[DFT (PBE)] TaMoN₂ [P6₃/mmc]: DOS within ~0.4 eV of EF = 0.292 states/eV per atom
[PBE+D3] Ge₂Si₃C₃Sn₂ [P3m1], Al incorporated on the Ge sublattice (4-fold site), dopant: Al, 25%: DOS within ~0.4 eV of EF = 0.118 states/eV per atom
[DFT (r2SCAN)] AgMg₂ [P6₃/mmc]: DOS within ~0.4 eV of EF = 0.265 states/eV per atom, maximum phonon frequency at Γ (simulation cell) = 455.9 cm-1
[DFT (PBE)] Zr₅TiO₆ [P6̄]: DOS within ~0.4 eV of EF = 0.126 states/eV per atom, mixing energy relative to TiO and ZrO in the P6̄2m structure = 18.91 meV/atom